DFT results

Task: estimate the PET-OMAD-S (machine-learned potential) result for Al1 Ga3 P4 (space group P3m1).
Answer: volume 20.2 Å³ per atom